1. Ca4SnAs (space group P4/mmm, No. 123): DFT-r2SCAN DOS at EF 0.26 per eV per atom, bare linear specific-heat coefficient γb 3.66 mJ/(mol K²)
2. BaCa2Zn (space group Immm, No. 71): DFT-r2SCAN DOS at EF 0.81 per eV per atom, bare linear specific-heat coefficient γb 7.68 mJ/(mol K²)
3. BaSr4Ca2 (space group C2/m, No. 12): DFT-r2SCAN DOS at EF 0.48 per eV per atom, bare linear specific-heat coefficient γb 7.84 mJ/(mol K²)
4. Sr8PdZn2 (space group C2/m, No. 12): r2SCAN+rVV10 DOS at EF 0.77 per eV per atom, bare linear specific-heat coefficient γb 19.9 mJ/(mol K²)
5. BaSr2Zn (space group P4mm, No. 99): DFT-r2SCAN DOS at EF 0.70 per eV per atom, bare linear specific-heat coefficient γb 6.64 mJ/(mol K²)
6. Sc3RhN (space group Cmcm): DFT-r2SCAN DOS at EF 0.40 per eV per atom, bare linear specific-heat coefficient γb 4.75 mJ/(mol K²)
7. Cs3BaCe2S6 (space group C2/m, No. 12): r2SCAN+rVV10 DOS at EF 0.90 per eV per atom, bare linear specific-heat coefficient γb 25.6 mJ/(mol K²)
8. BaSrMgPd (space group R3m, No. 160): r2SCAN+rVV10 DOS at EF 0.47 per eV per atom, bare linear specific-heat coefficient γb 4.40 mJ/(mol K²)
9. Sr2Ca (space group Cm, No. 8): DFT-r2SCAN DOS at EF 0.35 per eV per atom, bare linear specific-heat coefficient γb 2.49 mJ/(mol K²)
10. Ba6PtP2 (space group C2/m, No. 12): r2SCAN+rVV10 DOS at EF 0.31 per eV per atom, bare linear specific-heat coefficient γb 6.48 mJ/(mol K²)
11. Sr4Ag (space group Fdd2): DFT-r2SCAN DOS at EF 0.78 per eV per atom, bare linear specific-heat coefficient γb 9.20 mJ/(mol K²)
12. Sr2Ga (space group C2/m, No. 12): DFT-r2SCAN DOS at EF 0.53 per eV per atom, bare linear specific-heat coefficient γb 3.72 mJ/(mol K²)
13. Ba6RhN (space group C2/m): r2SCAN+rVV10 DOS at EF 0.54 per eV per atom, bare linear specific-heat coefficient γb 10.24 mJ/(mol K²)
14. Ba3AlGe2 (space group Pnma, No. 62): DFT-r2SCAN DOS at EF 0.23 per eV per atom, bare linear specific-heat coefficient γb 3.30 mJ/(mol K²)
15. SrCa2Ge (space group Cmcm): DFT-r2SCAN DOS at EF 0.21 per eV per atom, bare linear specific-heat coefficient γb 1.92 mJ/(mol K²)
16. Sc2Zn2Al (space group Immm, No. 71): DFT-r2SCAN DOS at EF 0.78 per eV per atom, bare linear specific-heat coefficient γb 9.20 mJ/(mol K²)